| compound | space group | method | remark | E_form [eV/atom] |
|---|---|---|---|---|
| tetragonal BrCs₂F₃Sn | I4mm | GGA-PBEsol | - | -2.31 |
| NiAuIn2 | R3m | RPA@PBEsol | doubtful: it includes the strain energy of another functional's geometry | 0.09 |
| AuPt2 | P-3m1 | PET-OMAD-S (machine-learned potential) | - | 0.04 |
| orthorhombic Br₅Cs₃Li₂ | Imm2 | PET-OMAD-S (machine-learned potential) | - | -1.80 |
| monoclinic GeSiTa | C2/m | OFR2 | doubtful: it includes the strain energy of another functional's geometry | -0.25 |
| tetragonal SiTa | I4₁md | HSE06 | - | -0.17 |
| trigonal Bi₃Sb₂Te | P3̄m1 | LDA | - | -0.03 |
| trigonal S₄Se₄TaV₃ | P3m1 | LDA | doubtful: it includes the strain energy of another functional's geometry | -0.84 |
| tetragonal AlTiY | P4/nmm | GGA-PBEsol | - | -0.21 |
| Sr8Sb3As | Amm2 | GGA-PBEsol | - | -0.88 |
| SrCaF4 | R-3m | GGA-PBEsol | - | -3.95 |
| cubic Ag₂InSr | F4̄3m | LDA | - | -0.14 |
| Au3Zn | P4/mmm | GGA-PBEsol | - | -0.13 |
| Mg2PbGePAs3 | P1 | GGA-PBEsol | - | -0.17 |
| Rb2AuBr | R-3m | SG4 | - | -0.85 |
| tetragonal InRh₃Zn₂ | P4/mmm | LDA | doubtful: it includes the strain energy of another functional's geometry | -0.44 |